intermetallic VRh2Ga (P4/mmm)
functional: DFT-PBEsol
elastic Debye temperature: 455.8 K

Y5Sc3As7P (R3m)
functional: DFT-r2SCAN
elastic Debye temperature: 390.1 K

Ca2LaInS4 (P2/m)
functional: MACE-MPA-0+D3(BJ) (machine-learned potential)
elastic Debye temperature: 289.0 K

ScSbS2 (C2/c)
functional: PET-OMAD-S (machine-learned potential)
elastic Debye temperature: 221.2 K

Nb2Mo3Si10 (niobium molybdenum silicide) (Fmmm)
functional: DFT-PBEsol
elastic Debye temperature: 707.6 K

LiCuHPS4 (P1)
functional: DFT-r2SCAN
elastic Debye temperature: 320.1 K

LaY5N6 (lanthanum yttrium nitride) (C2/m)
functional: DFT-r2SCAN
elastic Debye temperature: 573.6 K

In2AsSb (Pmc21)
functional: DFT-r2SCAN
elastic Debye temperature: 220.9 K